{"formula": "Sc₅Ag₃", "sg": "No. 123", "xc": "r2SCAN", "atomic volume [Å3/atom]": 21.2}
{"formula": "C₁₄H₁₃CuN₃OS", "sg": "No. 2", "xc": "r2SCAN+rVV10", "atomic volume [Å3/atom]": 9.8}
{"formula": "Tl2PbZnF6", "sg": "R-3", "xc": "r2SCAN", "atomic volume [Å3/atom]": 17.1}
{"formula": "MgAu₂", "sg": "No. 63", "xc": "r2SCAN", "atomic volume [Å3/atom]": 17.5}
{"formula": "CuSb₂Xe₄F₂₀", "sg": "No. 82", "xc": "r2SCAN+U+rVV10", "atomic volume [Å3/atom]": 17.6}
{"formula": "InNbF₆", "sg": "No. 166", "xc": "r2SCAN", "atomic volume [Å3/atom]": 16.8}
{"formula": "YHf₂Ga₄", "sg": "No. 139", "xc": "r2SCAN", "atomic volume [Å3/atom]": 19.4}
{"formula": "BaCdIO₆", "sg": "No. 149", "xc": "r2SCAN", "atomic volume [Å3/atom]": 16.6}
{"formula": "MgHf₃Ru₄", "sg": "No. 123", "xc": "r2SCAN", "atomic volume [Å3/atom]": 16.4}
{"formula": "LaAc₃Al₄O₁₂", "sg": "No. 166", "xc": "r2SCAN", "atomic volume [Å3/atom]": 11.4}
{"formula": "VMo₆", "sg": "No. 166", "xc": "r2SCAN", "atomic volume [Å3/atom]": 15.3}
{"formula": "MgRuTeO6", "sg": "P42nm", "xc": "r2SCAN", "atomic volume [Å3/atom]": 10.8}
{"formula": "La₅Pt₃", "sg": "No. 193", "xc": "r2SCAN", "atomic volume [Å3/atom]": 28.0}
{"formula": "TiNbPt₆", "sg": "No. 123", "xc": "r2SCAN", "atomic volume [Å3/atom]": 15.4}
{"formula": "NbMo₂", "sg": "No. 139", "xc": "r2SCAN", "atomic volume [Å3/atom]": 16.4}
{"formula": "Y6RhPt5", "sg": "Immm", "xc": "r2SCAN", "atomic volume [Å3/atom]": 20.9}
{"formula": "Mg3Pd2AgIn3", "sg": "P-62m", "xc": "r2SCAN", "atomic volume [Å3/atom]": 19.1}
{"formula": "CaNiFeO(PO4)2", "sg": "Pnma", "xc": "r2SCAN+U", "atomic volume [Å3/atom]": 11.8}
{"formula": "AgN₂Br", "sg": "No. 38", "xc": "r2SCAN+rVV10", "atomic volume [Å3/atom]": 24.4}
{"formula": "Y₂Ni₂Se", "sg": "No. 166", "xc": "r2SCAN", "atomic volume [Å3/atom]": 20.3}
{"formula": "SiSe", "sg": "No. 74", "xc": "r2SCAN+rVV10", "atomic volume [Å3/atom]": 26.3}
{"formula": "Na₂HoTmS₄", "sg": "No. 10", "xc": "r2SCAN", "atomic volume [Å3/atom]": 22.1}
{"formula": "C₄H₇InO₅", "sg": "No. 63", "xc": "r2SCAN+rVV10", "atomic volume [Å3/atom]": 10.2}
{"formula": "SrRh2SnAs", "sg": "P4/nmm", "xc": "r2SCAN", "atomic volume [Å3/atom]": 20.1}